Simulation summary

With ωB97M-V/SMD//B3LYP-D4, we obtain for the first intermediate in the aqueous cleavage of the Si-Si bond of SiH3-SiH3 (a cluster model of silicon) by HF2⁻ (2 further explicit waters, etchant at 1 mol/L, associative path; at this point: adduct) a Si-Si Wiberg bond order (bond to the leaving group) of 0.98, an intrinsic atomic orbital charge on the central Si of 0.53 e, an intrinsic atomic orbital charge on the leaving Si of 0.34 e and a Si-F Wiberg bond order (new bond) of 0.24. Calculations on the third transition state in the aqueous cleavage of the Si-Si bond of SiF3-SiF3 (a cluster model of silicon) by water (3 further explicit waters, in pure water, associative path; at this point: Si-Si breaks) with ωB97M-V/SMD//B3LYP-D4 yield a Si-Si Wiberg bond order (bond to the leaving group) of 0.20, an intrinsic atomic orbital charge on the central Si of 2.03 e and an intrinsic atomic orbital charge on the leaving Si of 1.06 e. Calculations on the first transition state in the aqueous oxidation of the Si-Si bond of SiH(OSiH3)(SiH3)-SiH3 (a cluster model of silicon's native oxide) by H2O2 with F⁻ (3 further explicit waters, etchant at 1 mol/L, its parts already together, multistep oxidation; at this point: Si-O forms and H transfer) with ωB97M-V/SMD//B3LYP-D4 yield a Si-Si Wiberg bond order (bond to the leaving group) of 0.94, an intrinsic atomic orbital charge on the central Si of 0.68 e, an intrinsic atomic orbital charge on the leaving Si of 0.34 e and a Si-O Wiberg bond order (forming bond) of 0.28. Calculations on the second intermediate in the aqueous oxidation of the Si-Si bond of Si(OH)-Si at a corner of a ten-atom cage cut from silicon and capped with H, as on a (111) face (a cluster model of silicon) by H2O2 with NH3 (3 further explicit waters, etchant at 1 mol/L, its parts already together, multistep oxidation; at this point: with the bond broken and a new group on the center) with ωB97M-V/SMD//B3LYP-D4 yield a Si-Si Wiberg bond order (bond to the leaving group) of 0.11, an intrinsic atomic orbital charge on the central Si of 1.01 e and an intrinsic atomic orbital charge on the leaving Si of -0.28 e. Calculations on TS1 along the solution-phase (water) Si-Si bond-cleavage path of Si(OH)3-SiH2SiH3, a Si cluster model, by HF (3 further explicit waters, etchant at 1 mol/L, associative path; at this point: Si-F forms) with ωB97M-V/SMD//B3LYP-D4 yield a Si-Si Wiberg bond order (bond to the leaving group) of 0.88, an intrinsic atomic orbital charge on the central Si of 1.56 e, an intrinsic atomic orbital charge on the leaving Si of 0.10 e and a Si-F Wiberg bond order (forming bond) of 0.21. Calculations on the third transition state in the aqueous cleavage of the Si-Si bond of SiH2(SiH3)-SiH3 (a cluster model of silicon) by HF2⁻ (no further explicit waters, etchant at 1 mol/L, associative path; at this point: H transfer) with ωB97M-V/SMD//B3LYP-D4 yield a Si-Si Wiberg bond order (bond to the leaving group) of 0.07, an intrinsic atomic orbital charge on the central Si of 0.89 e and an intrinsic atomic orbital charge on the leaving Si of -0.07 e. With ωB97M-V/SMD//B3LYP-D4, we obtain for the third transition state in the aqueous cleavage of the Si-Si bond of SiH2(OH)-SiH3 (a cluster model of silicon) by HF2⁻ with NH4⁺ (3 further explicit waters, etchant at 1 mol/L, its parts already together, associative path; at this point: Si-Si breaks) a Si-Si Wiberg bond order (bond to the leaving group) of 0.33, an intrinsic atomic orbital charge on the central Si of 1.33 e and an intrinsic atomic orbital charge on the leaving Si of -0.18 e. With ωB97M-V/SMD//B3LYP-D4, we obtain for the first intermediate in the aqueous cleavage of the Si-Si bond of SiHF2-SiH3 (a cluster model of silicon) by F⁻ with NH4⁺ (3 further explicit waters, etchant at 1 mol/L, its parts already together, associative path; at this point: adduct) a Si-Si Wiberg bond order (bond to the leaving group) of 0.85, an intrinsic atomic orbital charge on the central Si of 1.36 e, an intrinsic atomic orbital charge on the leaving Si of 0.24 e and a Si-O Wiberg bond order (new bond) of 0.29. With ωB97M-V/SMD//B3LYP-D4, we obtain for the second intermediate in the aqueous oxidation of the Si-Si bond of Si(OH)3-SiH(SiH3)2 (a cluster model of silicon) by H2O2 (3 further explicit waters, etchant at 1 mol/L, multistep oxidation; at this point: adduct) a Si-Si Wiberg bond order (bond to the leaving group) of 0.85, an intrinsic atomic orbital charge on the central Si of 1.51 e and an intrinsic atomic orbital charge on the leaving Si of -0.06 e. With ωB97M-V/SMD//B3LYP-D4, we obtain for the first intermediate in the aqueous cleavage of the Si-Si bond of SiH3-SiH3 (a cluster model of silicon) by NH2O⁻ (3 further explicit waters, etchant at 1 mol/L, associative path; at this point: adduct) a Si-Si Wiberg bond order (bond to the leaving group) of 0.97, an intrinsic atomic orbital charge on the central Si of 0.51 e, an intrinsic atomic orbital charge on the leaving Si of 0.31 e and a Si-O Wiberg bond order (new bond) of 0.33. With ωB97M-V/SMD//B3LYP-D4, we obtain for the second transition state in the aqueous oxidation of the Si-Si bond of SiH2(OH)-SiH3 (a cluster model of silicon) by peracetic acid with HF (3 further explicit waters, etchant at 1 mol/L, its parts already together, multistep oxidation; at this point: Si-O forms, Si-Si breaks, O-O breaks and 3 H transfers) a Si-Si Wiberg bond order (bond to the leaving group) of 0.79, an intrinsic atomic orbital charge on the central Si of 0.99 e and an intrinsic atomic orbital charge on the leaving Si of 0.31 e. Calculations on the second transition state in the aqueous cleavage of the Si-Si bond of Si(OH)3-SiH(SiH3)2 (a cluster model of silicon) by HF2⁻ (3 further explicit waters, etchant at 1 mol/L, associative path; at this point: Si-Si breaks) with ωB97M-V/SMD//B3LYP-D4 yield a Si-Si Wiberg bond order (bond to the leaving group) of 0.32, an intrinsic atomic orbital charge on the central Si of 1.86 e and an intrinsic atomic orbital charge on the leaving Si of -0.39 e. With ωB97M-V/SMD//B3LYP-D4, we obtain for the reaction intermediate of H2O2-driven oxidation of the Si-Si bond of Si(SiH3)F2-SiH3, a molecular cluster model of silicon, in water (2 further explicit waters, etchant at 1 mol/L, multistep oxidation; at this point: adduct) a Si-Si Wiberg bond order (bond to the leaving group) of 0.90, an intrinsic atomic orbital charge on the central Si of 1.15 e, an intrinsic atomic orbital charge on the leaving Si of 0.31 e and a Si-O Wiberg bond order (new bond) of 0.45. Calculations on the second transition state in the aqueous cleavage of the Si-Si bond of SiF3-SiH3 (a cluster model of silicon) by F⁻ with NH4⁺ (3 further explicit waters, etchant at 1 mol/L, its parts already together, associative path; at this point: Si-O forms) with ωB97M-V/SMD//B3LYP-D4 yield a Si-Si Wiberg bond order (bond to the leaving group) of 0.88, an intrinsic atomic orbital charge on the central Si of 1.67 e, an intrinsic atomic orbital charge on the leaving Si of 0.27 e and a Si-O Wiberg bond order (forming bond) of 0.12. With ωB97M-V/SMD//B3LYP-D4, we obtain for the intermediate in the aqueous oxidation of the Si-Si bond of SiH2F-SiH3 (a cluster model of silicon) by H2O2 with F⁻ (3 further explicit waters, etchant at 1 mol/L, its parts already together, multistep oxidation; at this point: adduct) a Si-Si Wiberg bond order (bond to the leaving group) of 0.95, an intrinsic atomic orbital charge on the central Si of 0.91 e, an intrinsic atomic orbital charge on the leaving Si of 0.32 e and a Si-O Wiberg bond order (new bond) of 0.37. With ωB97M-V/SMD//B3LYP-D4, we obtain for the second intermediate in the aqueous oxidation of the Si-Si bond of Si(OH)3-SiH(SiH3)2 (a cluster model of silicon) by peracetic acid (3 further explicit waters, etchant at 1 mol/L, multistep oxidation; at this point: adduct) a Si-Si Wiberg bond order (bond to the leaving group) of 0.83, an intrinsic atomic orbital charge on the central Si of 1.53 e and an intrinsic atomic orbital charge on the leaving Si of -0.09 e. Calculations on transition state 2 for oxidative attack of aqueous H2O2 on the Si-Si bond of the Si model cluster SiF3-SiH2OH (3 further explicit waters, etchant at 1 mol/L, multistep oxidation; at this point: H transfer) with ωB97M-V/SMD//B3LYP-D4 yield a Si-Si Wiberg bond order (bond to the leaving group) of 0.87, an intrinsic atomic orbital charge on the central Si of 1.61 e and an intrinsic atomic orbital charge on the leaving Si of 0.75 e. With ωB97M-V/SMD//B3LYP-D4, we obtain for the second transition state in the aqueous cleavage of the Si-Si bond of SiF3-SiH3 (a cluster model of silicon) by HF with H3O⁺ (3 further explicit waters, etchant at 1 mol/L, its parts already together, associative path; at this point: Si-Si breaks and H transfer) a Si-Si Wiberg bond order (bond to the leaving group) of 0.20, an intrinsic atomic orbital charge on the central Si of 2.11 e and an intrinsic atomic orbital charge on the leaving Si of -0.15 e. Calculations on the second transition state in the aqueous cleavage of the Si-Si bond of Si(OH)F-Si on an edge of a ten-atom cage cut from silicon and capped with H, as on a (100) face (a cluster model of silicon) by F⁻ with NH4⁺ (3 further explicit waters, etchant at 1 mol/L, its parts already together, associative path; at this point: Si-Si breaks) with ωB97M-V/SMD//B3LYP-D4 yield a Si-Si Wiberg bond order (bond to the leaving group) of 0.10, an intrinsic atomic orbital charge on the central Si of 1.61 e and an intrinsic atomic orbital charge on the leaving Si of -0.42 e. Calculations on the third transition state in the aqueous cleavage of the Si-Si bond of SiH-Si at a corner of a ten-atom cage cut from silicon and capped with H, as on a (111) face (a cluster model of silicon) by HF2⁻ with NH4⁺ (3 further explicit waters, etchant at 1 mol/L, its parts already together, associative path; at this point: 2 H transfers) with ωB97M-V/SMD//B3LYP-D4 yield a Si-Si Wiberg bond order (bond to the leaving group) of 0.04, an intrinsic atomic orbital charge on the central Si of 0.71 e and an intrinsic atomic orbital charge on the leaving Si of -0.14 e. With ωB97M-V/SMD//B3LYP-D4, we obtain for the first transition state in the aqueous cleavage of the Si-Si bond of Si(OH)F-Si on an edge of a ten-atom cage cut from silicon and capped with H, as on a (100) face (a cluster model of silicon) by acid hydrolysis with H3O⁺ (3 further explicit waters, etchant at 1 mol/L, associative path; at this point: Si-O forms) a Si-Si Wiberg bond order (bond to the leaving group) of 0.94, an intrinsic atomic orbital charge on the central Si of 1.13 e, an intrinsic atomic orbital charge on the leaving Si of 0.00 e and a Si-O Wiberg bond order (forming bond) of 0.09.